DFT-HSE06 run on diamond cubic Si [Fd-3m], (Zn_{Si} + Bi_{Si}) complex, charge 0, spin 1/2, about Cs symmetry, nucleus: Si with 3 Si at 2.33 to 2.35 Å and 1 Bi at 2.63 Å, 6.25 Å from the atom with the most spin (remark: probably depends on the cell's size; the isotropic part lacks core polarization) finished: eigenvalue of A(²⁹Si) closest to zero = 1.73 MHz, intermediate-magnitude principal value of the ²⁹Si hyperfine tensor = 1.82 MHz, ²⁹Si principal hyperfine coupling constant of largest magnitude = -9.42 MHz
DFT-HSE06 run on 4H-SiC [P63mc], (Ti_{Si} + As_{Si}) complex, 4H polytype, charge 0, spin 1/2, on the hexagonal site of Si and the quasi-cubic site of Si, about Cs symmetry, nucleus: Si with 4 C at 1.83 to 1.90 Å, 3.11 Å from the atom with the most spin, mean of 2 alike (remark: rough, as it's sensitive to the k-mesh; the isotropic part lacks core polarization) finished: eigenvalue of A(²⁹Si) closest to zero = -19.9 MHz, intermediate-magnitude principal value of the ²⁹Si hyperfine tensor = -20.5 MHz, ²⁹Si principal hyperfine coupling constant of largest magnitude = -23.7 MHz